Q: What does HSEsol give for Be2TeSe [P-4m2, No. 115] (remark: doubtful: it includes the strain energy of another functional's geometry)?
A: The BeTe–BeSe mixing energy (F-43m endmembers as reference) is 40.15 meV/atom.

Task: estimate the DFT (LDA) result for Be4Te3Se [P-43m, No. 215] (remark: doubtful: it includes the strain energy of another functional's geometry).
Answer: BeTe–BeSe mixing energy (F-43m endmembers as reference) 24.09 meV/atom